DFT results

According to DFT (PBE), Mg2CdZnS4 (P4mm) has a mean electron mass of 0.31 m_e.
At the GLLB-SC level, K4BePAs (R3m) shows a mean electron mass of 0.36 m_e.
At the DFT (PBEsol) level, RbLaAu4O8 (I-4) (-2.4% biaxial strain in the (001) plane) (remark: doubtful: the k-points may have missed a band edge, or a crossing of bands) shows a mean electron mass of 1.33 m_e.
According to DFT (PBE), NaLiB2O4 (No. 5) has a mean electron mass of 0.64 m_e.
According to WC, zirconium silicate (ZrSiO4) (No. 216) has a mean electron mass of 0.68 m_e.
According to DFT (PBEsol), Al2InGaO6 (No. 164) (on the lattice of Sc2InGaO6) has a mean electron mass of 0.21 m_e.
According to DFT (r2SCAN), GaAlB2N4 (No. 6) (remark: doubtful) has a mean electron mass of 0.49 m_e.
According to DFT (PBEsol), calcite-type gallium borate (+2% biaxial strain in the (10-10) plane) has a mean electron mass of 0.54 m_e.